Crystal, Symmetry, System, Functional, Remark, Result
NbV2Ga2, C2/m, "(001) surface, 14.5 Å film", r2SCAN meta-GGA, "doubtful: the cells may be in different spin or electronic states, so their differences needn't come from the stated change", γ_surf 2.6 J m-2
Pd3Tl2Se2, R-3m, "sulfur substitutional on selenium (S_Se), site fraction 1/8", r2SCAN meta-GGA, -, density of states within about 0.4 eV of the Fermi energy 0.518 states/eV per atom
CsRbTe, P4/nmm, -, r2SCAN meta-GGA, -, theoretical band gap Eg 2.2 eV
Nb3CN2, P-6m2, "neutral C vacancy, 48-atom cell", DFT (PBEsol), -, density of states within about 0.4 eV of the Fermi energy 0.373 states/eV per atom
In4TeSe2S, -, sheet, HSE06 hybrid DFT, -, ΔE_mix vs. isostructural 2D In4Se3S and 2D In4Te3S 1.362 meV per atom
barium manganese tungstate, I4/mmm, "tantalum substitutional on tungsten (Ta_W), site fraction 1/4", HSE06 hybrid DFT, not the ground state; doubtful, theoretical largest Eg near the Fermi energy 1.518 eV
ZrTaSi, I4/mmm, "(001) facet, t_film = 7.3 Å", DFT (PBEsol), doubtful, density of states within about 0.2 eV of the Fermi energy 0.629 states/eV per atom
Cu2PdCo4Ni, P4/mmm, -, r2SCAN meta-GGA, -, density of states within about 0.4 eV of the Fermi energy 0.839 states/eV per atom; spin polarisation near the Fermi level -69.71 %; maximum atom-resolved spin moment 2.015 μB
MgCrGaS4, Imma, "neutral chromium-site vacancy (V_Cr), supercell of 28 atoms", r2SCAN+rVV10, "doubtful: the run may have ended in a false, metastable or unconverged electronic or spin state", net spin magnetisation per cell 10 μB; maximum atom-resolved spin moment 2.855 μB
scandium sesquisulfide, C2/c, "neutral scandium-site vacancy (V_Sc) (site 1 of 2), 30-atom supercell, Sc-rich conditions", r2SCAN meta-GGA, -, formation enthalpy 9.2 eV
ordered In0.75Al0.25Sb, Pm, -, HSEsol, -, theoretical largest Eg near the Fermi energy 0.657 eV; theoretical HOMO-LUMO gap 0.657 eV
SrCaPdGa, Amm2, "(010) facet, t_film = 10.9 Å", HSE06 hybrid DFT, doubtful: it includes the strain energy of another functional's geometry, γ_surf 0.7 J m-2
Sc2ZrS3, P63/mmc, "neutral scandium interstitial (Sc_i), 36-atom supercell, elemental reference states", vdW-DF-C09, doubtful: it includes the strain energy of another functional's geometry, formation enthalpy 3.4 eV
Ag2SnSe3, Cmc21, "(010) facet, t_film = 3.7 Å", HSE06 hybrid DFT, -, IP 5.8 eV
La6CSb2, -, "(111)-oriented film, about 12 Å thick, orientation given in the ordered crystal's axes, with yttrium in place of the outermost lanthanum", rev-vdW-DF2, -, density of states within about 0.2 eV of the Fermi energy 1.038 states/eV per atom
Cu4Zn3, I4/mmm, "gallium substitutional on zinc (Ga_Zn) (next to 6 Cu and 8 Zn), site fraction 1/15", r2SCAN+rVV10, -, density of states within about 0.4 eV of the Fermi energy 0.243 states/eV per atom
La2Pt5Zn5, Pmmm, "neutral lanthanum-site vacancy (V_La) (next to 6 Pt and 12 Zn), 24-atom supercell, elemental reference states", HSE06 hybrid DFT, doubtful: it includes the strain energy of another functional's geometry, formation enthalpy 4.3 eV
Ti4MoAl3, Cm, "neutral antisite titanium on the aluminum sublattice (Ti_Al) (next to 3 Al, 2 Mo and 7 Ti), 32-atom supercell, elemental reference states", DFT (PBEsol), -, formation enthalpy 0.7 eV
Ir4Rh, R-3m, -, r2SCAN meta-GGA, -, density of states within about 0.4 eV of the Fermi energy 0.983 states/eV per atom
ordered MoVS2.5Te1.5, P3m1, "neutral molybdenum-site vacancy (v_Mo) (next to 6 S), 36-atom supercell, elemental reference states", MACE-MPA-0 (machine-learned potential), doubtful: it includes the strain energy of another functional's geometry, formation enthalpy 4.7 eV
Fe3PtPdNi3, P4mm, "copper substitutional on palladium (Cu_Pd), site fraction 1/4", HSE06 hybrid DFT, -, maximum atom-resolved spin moment 3.436 μB
InGaB2P4, Amm2, "neutral Ga interstitial, 32-atom cell", r2SCAN meta-GGA, -, greatest distance moved by any host atom 1.374 Å
Ni3C, R-3c, "Ir substituting for Ni, 1 in 24", r2SCAN meta-GGA, -, a 4.568 Å; cell length c 12.91 Å; average bond length at the dopant site (2 nearest neighbors) 1.955 Å; change in cell volume per atom 1.592 %
GaB4P4Sb, I-4, -, PET-OMAD-S (machine-learned potential), -, isotropic shear modulus μ (Hill approximation) 95.55 GPa; VRH-averaged elastic modulus E 230.5 GPa; C11 243.3 GPa; C12 64.11 GPa; C13 83.31 GPa; C33 228.3 GPa
CaRhSi, P4/nmm, "(101) surface, 14.0 Å film", DFT-LDA, -, density of states within about 0.2 eV of the Fermi energy 0.594 states/eV per atom
WAl12, Im-3, "copper substitutional on aluminum (Cu_Al), site fraction 1/48", r2SCAN meta-GGA, -, density of states within about 0.4 eV of the Fermi energy 0.356 states/eV per atom
Ag2Cr2O7, C2/m, -, r2SCAN meta-GGA, -, theoretical largest Eg near the Fermi energy 1.124 eV; theoretical HOMO-LUMO gap 1.124 eV
LaPtGe3, P2/m, "(100) facet, t_film = 8.5 Å", HISS, -, workfunction 4.3 eV
D019 Ti3Sn, P63/mmc, -, r2SCAN meta-GGA, -, density of states within about 0.4 eV of the Fermi energy 1.108 states/eV per atom
Ta2PtAl3, P63/mmc, -, DFT (PBEsol), without LO-TO splitting, top zone-centre optical mode 544 cm^-1
CoPtNi3Al3, P4mm, "(110) surface, 8.0 Å film", r2SCAN meta-GGA, -, workfunction 4.9 eV
Y6RuIn2, P31m, "Sn substituting for In, 1 in 6", r2SCAN+SOC, -, density of states within about 0.4 eV of the Fermi energy 0.985 states/eV per atom